First-principles data

Co₃IrPt₄Si₄ (#121) by PBEsol -> formation energy -0.57 eV/atom